r²SCAN+rVV10 predicts that a ferroelectric Pca2_1 Hf0.5Zr0.5O2(001) film sandwiched between W(110) electrodes under short-circuit conditions (8 cation planes thick, ordered alloy, bcc W strained to fit the film, abrupt single-domain model, polarization counted from cubic fluorite, with Y in place of all the outermost cations and 1/2 O removed for each outermost cation at its top interface, at the bottom electrode) (remark: this method missed its lab check; includes any change in the interface's bonding) has a change in electron Schottky barrier height on polarization reversal (P away from minus toward the electrode) of -0.63 eV and an effective screening length λ of -0.057 Å.